DFT results

[BLYP] trigonal ScAlN2 in P3m1, V_N^{0} center (next to 3 Al and 1 Sc), 36-atom cell: net spin moment of the cell = 0.999 μB, largest spin moment on one atom = 0.173 μB